Computed values

Compound & System & Method & Mean length of its S-W bonds to the surface (before the kick) [Å] & q_Bader of the kicked S (before the kick) [e] & Mean Bader charge on the bonded W neighbors before the kick [e] \\
\hline
one-layer-thick 2D WS2 & recoil ejection of S from the surface, kick 25° from the outward normal at a random open azimuth to the S atom, which has 3 S-W bonds to the surface and is outermost, 1.39 nm² cell at 0 K & r²SCAN & 2.40 & -0.63 & 1.25 \\